Task: estimate the r2SCAN+U result for andradite garnet Ca$_3$Fe$_2$Si$_3$O$_{12}$.
Answer: E$_{form}$ -3.0 eV atom⁻¹
Measurements on it find a formation enthalpy of -5761.6 kJ/mol (andradite, 298 K).

Task: estimate the HSE06, corrected for spin-orbit coupling result for the thallium niobium sulfide Tl$_4$Nb$_2$S$_{11}$ [P$\bar{1}$].
Answer: E$_{form}$ -0.6 eV atom⁻¹